With r²SCAN+rVV10, we obtain for the Mn$_5$VNb$_4$ (110) surface (No. 123) (slab thickness = 8.5 Å) (remark: doubtful) a density of states within about 0.2 eV of the Fermi level of 0.675 states/eV per atom, a spin polarisation near the Fermi level of -4.54 % and a largest spin moment on one atom of 3.133 μB.